low quartz (SiO₂), defect pair of Si-site Ga and an interstitial Na atom, charge +1, spin 1/2, about C1 symmetry, nucleus: Na with 6 O at 2.18 to 2.58 Å, part of the defect, 3.47 Å from the atom with the most spin by DD-PBE0 on HSE06 geometries (remark: HSE06, which gave the structure, may spread the hole too far) => e²qQ/h for ²³Na -5.43 MHz, net spin within the atom's Voronoi cell 0.000 electrons